First-principles data

a-HfO2 with a surface OH coverage of 6.7 per nm², reaction O-H* + Ru(EtCp)(NC4H4) → O-Ru(EtCp)* + pyrrole (Ru(EtCp)(NC4H4) = (ethylcyclopentadienyl)(pyrrolyl)ruthenium), supercell area of 1.19 nm² by HSE06-D3(BJ)//r2SCAN+rVV10 (remark: not checked against measurements; one patch of a glass that a learned potential made) → E(adsorbed products) − E(separated reactants) -0.23 eV, ΔEr for non-interacting reactants going to non-interacting products 0.35 eV, reaction energy including product desorption, relative to the separated reactants, with the surface annealed 0.20 eV, energy cost of desorbing the volatile by-product 0.58 eV
CH3C(CH2)NH2_ads → CH2C(CH2)NH2_ads + H_ads on aluminum-terminated theta-phase CuAl2(001) by optB88-vdW//rev-vdW-DF2 (remark: not checked against measurements) → surface reaction energy ΔE, each adsorbate in its own cell 0.60 eV
CH3C(CH2)C(C)CH2(ads) → CH2C(C)C(CH2)CH2(ads) + H(ads) on the Ru(10-15) surface by r2SCAN+rVV10//rev-vdW-DF2 (remark: not checked against measurements) → surface reaction energy ΔE, each adsorbate in its own cell -0.15 eV
bare molybdenum(110), reaction Ru(EtCp)2 → C14H17Ru* + H* (by C-H scission; Ru(EtCp)2 = bis(ethylcyclopentadienyl)ruthenium) at a full inhibitor layer of butanal (bound by butanal → C4H7O* + ½ H2; 5.9 per nm²), supercell area of 1.54 nm² by rev-vdW-DF2//r2SCAN+rVV10 (remark: not checked against measurements; the inhibitors move aside, over an unknown barrier) → E(adsorbed products) − E(separated reactants) 2.11 eV